DFT results

| Formula | Space group | Functional | Offset of the lowest direct gap above the band gap calculated with DD-RSH-CAM [eV] |
|---|---|---|---|
| AlGaN₂ | P3m1 | DD-RSH-CAM with spin-orbit coupling | 0.00 |
| ScLa₃O₆ | Ia3̄ | DD-RSH-CAM with spin-orbit coupling | 0.17 |
| CdMg₄Te₅ | I4̄ | DD-RSH-CAM with spin-orbit coupling | 0.00 |
| TlO₂H | Pmn2₁ | DD-RSH-CAM with spin-orbit coupling | 0.01 |